{"compound": "PbVO2(PO4)", "space_group": "P21/c", "method": "r2SCAN", "formation energy [eV per atom]": -2.3}
{"compound": "Li2SrPbO4", "space_group": "I-42m, tetragonal", "method": "r2SCAN", "me* (DOS) [m_e]": 0.58, "conduction-band effective DOS at 300 K [per cm³]": 1.1e+19, "gap to the next-higher conduction band [eV]": 4.11, "hole effective mass mh* [m_e]": 2.8, "hole DOS effective mass [m_e]": 5.3, "effective density of states in the valence band at 300 K [per cm³]": 3e+20}